Calculated properties

Within BEEF-vdW on rev-vdW-DF2 geometries, an ordered monolayer of the thiol C8H18S (R-SH → RS* + ½ H2, R = octyl) on clean Cu(110) single-crystal surface (1-molecule cell, 5.58 molecules/nm²) (remark: not checked against measurements; without the metal adatoms that real thiolates bind; a thicker slab binds a little more weakly) is found to have a SAM formation energy per molecule vs the unfunctionalized surface and gas-phase precursor (negative if exothermic) of -1.54 eV.
An ordered monolayer of the thiol C6HF5S (R-SH → RS* + ½ H2, R = pentafluorophenyl) on bare W(110) (4.04 molecules per nm², 2 per cell) was studied in rev-vdW-DF2 (remark: not checked against measurements), where its SAM formation energy per molecule vs the unfunctionalized surface and gas-phase precursor (negative if exothermic) equals -2.58 eV, its grafting energy per unit area from the vapour onto the ungrafted surface (negative = favourable) equals -10.4 eV/nm² and its Φ_bare equals 5.10 eV.
Within BEEF-vdW on rev-vdW-DF2 geometries, an ordered monolayer of the alkene C13H27N (Ge-H* + R-CH=CH2 → Ge-CH2CH2R*, R = 11-aminoundecyl) on Ge(100)-(2×1), with one H on each dimer atom (3.13 molecules per nm², 1 per cell) (remark: not checked against measurements) is found to have a SAM formation energy per molecule vs the unfunctionalized surface and gas-phase precursor (negative if exothermic) of -1.92 eV.
Within optB88-vdW on rev-vdW-DF2 geometries, an ordered monolayer of C6H6O (R-OH → RO* + H*, R = phenyl, H* on a surface anion) on bare MgO(100) (3.25 molecules per nm², 2 per cell) (remark: not checked against measurements; protons moved, so the layer isn't quite the equation's product) is found to have a SAM formation energy per molecule vs the unfunctionalized surface and gas-phase precursor (negative if exothermic) of -1.35 eV.
Within r2SCAN+rVV10 on rev-vdW-DF2 geometries, an ordered monolayer of the thiol C18H38S (R-SH → RS* + H*, R = octadecyl, H* on a surface anion) on Al2O3(1-102) (α phase, clean surface) (2-molecule cell, 2.74 molecules/nm²) (remark: not checked against measurements) is found to have a SAM formation energy per molecule vs the unfunctionalized surface and gas-phase precursor (negative if exothermic) of -2.90 eV.
Within optB88-vdW on rev-vdW-DF2 geometries, an ordered monolayer of the alkyne C14H26 (R-C≡CH → RCC* + ½ H2, R = dodecyl) on clean Ta(110) single-crystal surface (2-molecule cell, 5.21 molecules/nm²) (remark: not checked against measurements) is found to have a SAM formation energy per molecule vs the unfunctionalized surface and gas-phase precursor (negative if exothermic) of -5.00 eV.
Within optB88-vdW on rev-vdW-DF2 geometries, an ordered monolayer of the alcohol C10H5F17O (R-OH → RO* + ½ H2, R = 1H,1H,2H,2H-perfluorodecyl) on clean Al(111) single-crystal surface (1-molecule cell, 2.9 molecules/nm²) (remark: not checked against measurements; a thicker slab binds a little more weakly) is found to have a SAM formation energy per molecule vs the unfunctionalized surface and gas-phase precursor (negative if exothermic) of -2.30 eV.
Within optB88-vdW on rev-vdW-DF2 geometries, an ordered monolayer of the carboxylic acid C19H38O2 (R-COOH → RCOO* + H*, R = octadecyl, H* on a surface anion) on clean rutile TiO2(110) (2-molecule cell, 3.49 molecules/nm²) (remark: not checked against measurements; sensitive to the slab's thickness) is found to have a SAM formation energy per molecule vs the unfunctionalized surface and gas-phase precursor (negative if exothermic) of -3.75 eV.
Within r2SCAN+rVV10 on rev-vdW-DF2 geometries, an ordered monolayer of the carboxylic acid C5H10O2 (R-COOH → RCOO* + ½ H2, R = butyl) on clean Rh(111) single-crystal surface (1-molecule cell, 4.02 molecules/nm²) (remark: not checked against measurements) is found to have a SAM formation energy per molecule vs the unfunctionalized surface and gas-phase precursor (negative if exothermic) of -1.30 eV and a Φ_bare of 5.25 eV.
An ordered monolayer of the sulfonic acid C6H6O3S (R-SO3H → RSO3* + ½ H2, R = phenyl) on clean Pt(111) single-crystal surface (2-molecule cell, 4.28 molecules/nm²) was studied in r2SCAN+rVV10 on rev-vdW-DF2 geometries (remark: not checked against measurements; includes a rearrangement of the surface), where its SAM formation energy per molecule vs the unfunctionalized surface and gas-phase precursor (negative if exothermic) equals -1.02 eV.
Within r2SCAN+rVV10 on rev-vdW-DF2 geometries, an ordered monolayer of the sulfonic acid C4H10O3S (R-SO3H → RSO3* + ½ H2, R = butyl) on bare NiAl(110) (4.33 molecules per nm², 1 per cell) (remark: not checked against measurements) is found to have a SAM formation energy per molecule vs the unfunctionalized surface and gas-phase precursor (negative if exothermic) of -2.10 eV and a Φ_bare of 4.90 eV.
Within r2SCAN+rVV10 on rev-vdW-DF2 geometries, an ordered monolayer of the thiol C12H26S (R-SH → RS* + ½ H2, R = dodecyl) on bare CoSi2(111), ending in a Si-Co-Si trilayer (2-molecule cell, 4.1 molecules/nm²) (remark: not checked against measurements) is found to have a SAM formation energy per molecule vs the unfunctionalized surface and gas-phase precursor (negative if exothermic) of -2.47 eV and a Φ_bare of 5.34 eV.
An ordered monolayer of the phosphonic acid C8H19O3P (R-PO(OH)2 → RPO3H* + ½ H2, R = octyl) on bare Re(0001) (4.36 molecules per nm², 2 per cell) was studied in optB88-vdW on rev-vdW-DF2 geometries (remark: not checked against measurements), where its SAM formation energy per molecule vs the unfunctionalized surface and gas-phase precursor (negative if exothermic) equals -3.20 eV.
Within optB88-vdW on rev-vdW-DF2 geometries, an ordered monolayer of the aminosilane C14H16F17NSi (O-H* + R-SiMe2(NMe2) → O-SiMe2R* + HNMe2, R = 1H,1H,2H,2H-perfluorodecyl) on monoclinic HfO2(-111), hydroxylated with 2.3 singly coordinated (terminal) OH and 2.3 bridging OH per nm² (1-molecule cell, 2.29 molecules/nm²) (remark: not checked against measurements) is found to have a SAM formation energy per molecule vs the unfunctionalized surface and gas-phase precursor (negative if exothermic) of -2.09 eV.
An ordered monolayer of C6H6O (R-OH → RO* + ½ H2, R = phenyl) on clean Ni(111) single-crystal surface (1-molecule cell, 3.21 molecules/nm²) was studied in BEEF-vdW on rev-vdW-DF2 geometries (remark: not checked against measurements), where its SAM formation energy per molecule vs the unfunctionalized surface and gas-phase precursor (negative if exothermic) equals 0.03 eV and its Φ_bare equals 5.28 eV.
An ordered monolayer of the carboxylic acid C8H8O2 (R-COOH → RCOO* + ½ H2, R = benzyl) on clean Au(111) single-crystal surface (2-molecule cell, 4.58 molecules/nm²) was studied in optB88-vdW on rev-vdW-DF2 geometries (remark: not checked against measurements; without the herringbone reconstruction), where its SAM formation energy per molecule vs the unfunctionalized surface and gas-phase precursor (negative if exothermic) equals -0.35 eV.
Within BEEF-vdW on rev-vdW-DF2 geometries, an ordered monolayer of the sulfonic acid C18H38O3S (R-SO3H → RSO3* + H*, R = octadecyl, H* on a surface anion) on bare tetragonal SrTiO3(001), SrO-ended (3-molecule cell, 4.95 molecules/nm²) (remark: not checked against measurements) is found to have a SAM formation energy per molecule vs the unfunctionalized surface and gas-phase precursor (negative if exothermic) of -3.35 eV.
Within r2SCAN+rVV10 on rev-vdW-DF2 geometries, an ordered monolayer of the sulfonic acid C12H26O3S (R-SO3H → RSO3* + H*, R = dodecyl, H* on a surface anion) on clean (10-10) facet of AlN (1-molecule cell, 3.24 molecules/nm²) (remark: not checked against measurements) is found to have a SAM formation energy per molecule vs the unfunctionalized surface and gas-phase precursor (negative if exothermic) of -6.16 eV.
Within BEEF-vdW on rev-vdW-DF2 geometries, an ordered monolayer of the thiol C12H23F3S (R-SH → RS* + ½ H2, R = 12,12,12-trifluorododecyl) on clean Ag(111) single-crystal surface (2-molecule cell, 3.97 molecules/nm²) (remark: not checked against measurements; without the metal adatoms that real thiolates bind) is found to have a SAM formation energy per molecule vs the unfunctionalized surface and gas-phase precursor (negative if exothermic) of -1.06 eV.
An ordered monolayer of the sulfonic acid C6H6O3S (R-SO3H → RSO3* + ½ H2, R = phenyl) on clean Co(0001) single-crystal surface (2-molecule cell, 3.81 molecules/nm²) was studied in rev-vdW-DF2 (remark: not checked against measurements), where its SAM formation energy per molecule vs the unfunctionalized surface and gas-phase precursor (negative if exothermic) equals -1.63 eV, its grafting energy per unit area from the vapour onto the ungrafted surface (negative = favourable) equals -6.2 eV/nm² and its Φ_bare equals 5.23 eV.
Within rev-vdW-DF2, an ordered monolayer of the thiol C2H6S (R-SH → RS* + ½ H2, R = ethyl) on bare Ir(111) (5.24 molecules per nm², 1 per cell) (remark: not checked against measurements; a thicker slab probably binds a little more strongly) is found to have a SAM formation energy per molecule vs the unfunctionalized surface and gas-phase precursor (negative if exothermic) of -1.72 eV and a grafting energy per unit area from the vapour onto the ungrafted surface (negative = favourable) of -9.0 eV/nm².
Within BEEF-vdW on rev-vdW-DF2 geometries, an ordered monolayer of the carboxylic acid C9H18O2 (R-COOH → RCOO* + ½ H2, R = octyl) on β-Mo2N, clean (001) surface (2-molecule cell, 3.69 molecules/nm²) (remark: not checked against measurements; r2SCAN+rVV10's magnetism here may be an artefact; the uncoated surface has a lower, rebuilt form) is found to have a SAM formation energy per molecule vs the unfunctionalized surface and gas-phase precursor (negative if exothermic) of -2.57 eV.